DFT results

TaNbGe (No. 69), under uniaxial strain of +1% in the [001] direction | SevenNet-0 (machine-learned potential) | lowest optical phonon at the zone centre (negative if imaginary) 60.96 cm⁻¹